One N2 molecule in glassy Nb<sub>2</sub>O<sub>5</sub> was studied in r2SCAN on r2SCAN+rVV10 geometries (remark: not checked against measurements; a learned potential made the glass; in some cells a lower path may be missing), where its permeation energy barrier ΔE<sub>perm</sub> (top of the easiest pathway through the glass, with the free gas as zero), median value for 5 cells equals 2.28 eV.